First-principles data

Calculations on GaMoNbO₈WZn (Cc) with r²SCAN yield a bulk modulus of 210 GPa.
Calculations on AlB₂FeO₆ (R32) with r²SCAN+U yield a bulk modulus of 211 GPa.
Calculations on Ge₃Te₅Zn₂ (R3m) with HSE yield a theoretical band gap of 1.3 eV.
Calculations on Mn₂O₆Pd (Pnnm) with r²SCAN+U yield a shear modulus of 117 GPa and a Young's modulus of 299 GPa.
Calculations on AgScTe₂ (P4̄2₁m) with HSE yield a theoretical least direct gap of 1.06 eV, a density of 6.33 g/cm³ and an energy above competing phases of 27 meV/atom.
With r²SCAN, for the best-conducting or the mean polarisation, we obtain for SrAg6Al4Ge2O12 (Cm) a photon energy at which transitions between bands give an ε2 of 1 for the best-conducting or the mean polarisation of 3.74 eV and an energy of the lowest plasmon for the best-conducting or the mean polarisation of 2.18 eV.
With r²SCAN, we obtain for TiTa2O6 (P42/mnm) a largest atomic moment of 0.90 μB, a magnetisation of 0.00 T and a lead of parallel spins over the best other order of -33 meV per magnetic atom.
Calculations on ordered FeSe₁.₅S₀.₅ (Pm) with r²SCAN+rVV10 yield a shear modulus of 110 GPa and a Young's modulus of 260 GPa.
With r²SCAN, we obtain for AsCaO₅V (P2₁) a volume of 12 Å³/atom.
With r²SCAN+U, we obtain for O₄VW (Cmmm) a theoretical least direct gap of 0.85 eV.
Calculations on AgAuInAlTe4 (I-4) (temperature: 300, bands: hse06, carriers: electrons, doping: 19) with AMSET without the carriers' screening of phonons (r²SCAN's bands fitted to HSE06's, with spin-orbit coupling) yield a Seebeck coefficient with 10¹⁹ electrons per cm³ at 300 K by AMSET of -75 μV/K, a peak power factor with electrons at 300 K by AMSET of 4.4 μW/(cm K²), a peak power factor with electrons at 300 K by AMSET along the best axis of 4.6 μW/(cm K²), a ratio of the best axis's peak power factor with electrons at 300 K by AMSET to the worst axis's at that doping of 1.2 and a peak figure of merit with electrons at 300 K for an assumed lattice of 0.12.
With r²SCAN, we obtain for CuGaHgTe₄Zn (I4̄) a shear modulus of 23 GPa and a Young's modulus of 59 GPa.